{"formula": "gaseous Fe(CO)(NO)", "case": "name: carbonyl(nitrosyl)iron", "xc": "CCSD(T)//ωB97X-D3(BJ)", "remark": "not checked against measurements", "VIE [eV]": 7.48, "EA_v [eV]": 1.05, "adiabatic electron affinity (AEA) [eV]": 1.32, "anion vertical electron detachment energy (VEDE) [eV]": 2.08}
{"formula": "near-surface diffusion of atomic N into the Ir(111) slab", "case": "5.2 N/nm² (3/cell), weakest-bound adatom, surface → subsurface (≤ 2.15 Å deep), most stable site of each, rest on the surface", "xc": "r²SCAN+rVV10 on rescaled rev-vdW-DF2 geometries", "remark": "not checked against measurements; metastable, as a structure with two adatoms bonded lies lower", "overall activation barrier E_a (not ZPE-corrected) [eV]": 2.39}